compound	symmetry	case	functional	result
MnNi3	P63/mmc	-	MEAM (force field)	elastic stiffness constant C44 65.92 GPa; Voigt-Reuss-Hill Poisson ratio ν_VRH 0.316; speed of sound (longitudinal, polycrystalline) 5.699 km/s; speed of sound (shear waves, polycrystal) 2.955 km/s; elastic-constant Debye temperature T_D 438.4 K
AuCoGeMn	F-43m	on the lattice of MnRhCoGe	hybrid DFT (HSE06)	elastic stiffness constant C44 108.4 GPa; largest local magnetic moment (spin contribution) 4.107 Bohr magnetons; Voigt-Reuss-Hill Poisson ratio ν_VRH 0.401